Computed values

[transition-state theory on r²SCAN+rVV10] clean copper (100) surface, aniline adsorbed, 1.01 nm² slab cell, gas phase at 10 Pa: log10 of the equilibrium fractional coverage of the molecular (non-dissociated) precursor state at 250 °C, ignoring its reactions = -0.3
[HSE06] (211)-oriented twin boundary within monoclinic HfO2 (remark: from thin grains and few k-points, so it can be tenths of an eV off; the two grains' band edges are offset, which narrows the gap; may depend on the cell's size): computed E_g = 5.58 eV, highest occupied eigenvalue relative to the bulk VBM = 0.16 eV, lowest unoccupied state energy referenced to the bulk conduction-band minimum = 0.11 eV
[LAK on r²SCAN geometries] amorphous indium zinc oxide with an atomic In:Zn ratio of 1:3, O atom (bonded to 2 In and 2 Zn; 3.64 Å from the defect) at an O vacancy (charge 0; the missing O was bonded to 1 In and 3 Zn; nearest metals Zn at 1.7 Å, In at 1.9 Å, Zn at 1.9 Å, Zn at 2.2 Å and Zn at 3.0 Å) (remark: such values missed their lab check; a learned potential made the glass; it may ionize in a larger cell): nuclear quadrupole coupling constant C_Q of ¹⁷O = 3.24 MHz
[HISS] N on O's site in amorphous In-Ga oxide (In:Ga = 2:1), at an O site originally bonded to Ga at 1.87 Å, Ga at 1.89 Å, In at 2.41 Å, In at 2.47 Å (remark: a learned potential made the glass; not checked against measurements, and a related check on crystals missed; one site in one model): (-/+) CTL below the CBM = 1.82 eV, (-/+) CTL above the VBM = 1.54 eV